Compound & Symmetry & Functional & Bulk modulus [GPa] \\
\hline
CuBi2 & I4/mcm & DFT (PBEsol) & 75 \\